Computed values

Co3MgMnO8 (space group C2) | r²SCAN+U | specific heat at constant volume at 298 K 0.574 J/(g K)
LiMnF4·H2O (space group Pnma) | r²SCAN+U (remark: without LO-TO splitting) | top zone-centre optical mode 3748 cm⁻¹
CuSScSrTe2 (space group Cmcm), p-type conduction | HSE06 with spin–orbit coupling | peak relaxation-time-normalized power factor at 300 K 5.7 ×10¹⁰ W/(m K² s) | peak relaxation-time-normalized power factor at 600 K 16 ×10¹⁰ W/(m K² s) | peak relaxation-time-normalized power factor at 900 K 27 ×10¹⁰ W/(m K² s)
Mg3N4SrTi (space group Cm), at 300 K | DFT (r2SCAN) | phonon frequency at which cumulative κ_lat reaches 50% of the total 86 cm⁻¹ | phonon frequency at which cumulative κ_lat reaches 90% of the total 317 cm⁻¹
CaCu5-type Fe5Y | DFT (PBEsol) | ħω_p (majority spin) 3.3 eV | majority-spin density of states at the Fermi level 0.44 per eV per atom | majority-spin electron–phonon coupling constant λ 0.30 | spin-resolved λ_tr for the majority channel 0.32 | ω_p for minority-spin electrons 3.2 eV | minority-spin electronic density of states N_↓(E_F) 0.36 per eV per atom
ordered InSb0.5P0.5 (space group I-42d) | r²SCAN+rVV10 and r²SCAN (remark: signs depend on the cell's orientation) | d14 1.8 pC/N | d36 2.6 pC/N
Bi12TiO20 (space group I23) | DFT (r2SCAN) (remark: signs depend on the cell's orientation) | Pockels coefficient r41 4.75 pm/V
Ba2MgS5Zr (space group Cmc2_1) | DFT (r2SCAN) | NLO coefficient d_powder 2.49 pm/V | largest nonlinear optical coefficient d with fundamental and second harmonic polarised in the same direction 4.50 pm/V | Miller's ratio 0.025 pm/V